First-principles data

compound; symmetry; method; remark; ΔEf [eV/atom]
CeBiTe; P4/nmm; PET-OMat-S (machine-learned potential); -; -1.05
tetragonal NbW2Mo4; I4mm; PBEsol; -; -0.04
rhombohedral In3Al4AsP6; R3m; PET-OMAD-S (machine-learned potential); -; -0.37
orthorhombic V2TiMoS8; Pmm2; r2SCAN; doubtful: it includes the strain energy of another functional's geometry; -1.08
tetragonal Mn2Ta2CSi2; I4/mmm; LDA; -; -0.44
GaAlP2; Cm; LAK; doubtful: it includes the strain energy of another functional's geometry; -0.66
Fe2P2O7; P21/c; r2SCAN; -; -2.11
Ca2Mg2SiGe; Cm; vdW-DF3-opt2; doubtful: it includes the strain energy of another functional's geometry; -0.55
monoclinic PbHgTe2; C2/m; MACE-MPA-0 (machine-learned potential); -; -0.21
YPt2Ge2; I4/mmm; HSE06; doubtful: it includes the strain energy of another functional's geometry; -0.95
monoclinic InSbS; C2/m; HSE06+D3(BJ); -; -0.40
monoclinic NiTa2Se6; C2/m; HSE06; doubtful: it includes the strain energy of another functional's geometry; -0.80
monoclinic Au8Zn2Cd; C2/m; PBEsol; -; -0.15
rhombohedral Y2AsPO6; R3m; HSE06; -; -2.68
tetragonal InSbSe2; P4/mmm; HSE06; -; -0.23
ZrTaCSn; P3m1; r2SCAN; -; -0.65
orthorhombic Fe2Co3PdNi2; Cmmm; r2SCAN; -; -0.06
Au6In2Ag; C2/m; PBEsol; -; -0.11
tetragonal In2AlSe4; P-421m; PET-OMat-S (machine-learned potential); -; -0.56
orthorhombic FePt6Pd; Pmm2; HSE06; doubtful: it includes the strain energy of another functional's geometry; -0.17
orthorhombic ordered In0.8Ga0.2P0.2As0.8; Imm2; PBEsol; -; -0.21
CoNi3Pd2; P3m1; N12; doubtful: it includes the strain energy of another functional's geometry; 0.08
rhombohedral C5P4; R3c; rev-vdW-DF2; -; 1.14
orthorhombic Ca3LaSe4; Cmmm; PBEsol; -; -2.01
trigonal Ru2AgCu5; P3m1; r2SCAN; -; 0.24
KSnSb; P63mc; r2SCAN; -; -0.43
monoclinic Sc3As2Se; C2/c; PBEsol; -; -1.55
hexagonal Y2AlBN4; P-6m2; RPA@r2SCAN; -; -0.41
trigonal Rh5Ni; P-3m1; r2SCAN; doubtful: it includes the strain energy of another functional's geometry; 0.04
K2In2O2TeS; Pmm2; LDA; doubtful: it includes the strain energy of another functional's geometry; -1.13
stannite Cu2CdGeTe4; -; HSE06; doubtful: it includes the strain energy of another functional's geometry; -0.30
Mo4Au3O12; Im-3; HSE06; doubtful: it includes the strain energy of another functional's geometry; -1.16